Simulation summary

At the HSE06 level, an O vacancy near the interface of nitrided SiO2 on 4H-SiC(11-20) (2-coordinated site (all Si) in amorphous SiO2, 2.6 Å away from interface 1) (remark: one site in one model; a metastable level; its rebonding leaves an atom further out short of a bond; not converged with the cell's size; a charge may be bound only by the small cell; this method missed its lab check) shows a transition level above valence band of 4H-SiC (+2/+1) of 0.91 eV, a transition level below conduction band of 4H-SiC (+2/+1) of 2.23 eV, a transition level above valence band of amorphous SiO2 (+2/+1) of 3.46 eV and a transition level below conduction band of amorphous SiO2 (+2/+1) of 4.02 eV.